DFT results

Q: What does r²SCAN+rVV10 give for ZrCl4 adsorbed on bare Pd(111) (coverage 0.95 per nm², intact)?
A: The shortest bond from adsorbate Zr to surface Pd is 2.78 Å, the shortest bond from adsorbate Cl to surface Pd is 2.41 Å and the largest change in Zr-Cl bond length on adsorption is 0.180 Å.